Simulation summary

GGA-PBEsol predicts that Ge diffusion in bulk fcc Rh (remark: the same calculation in r2SCAN missed its lab check) has an energy barrier for migration of the pair formed by Ge on a Rh site and a Rh vacancy of 1.63 eV.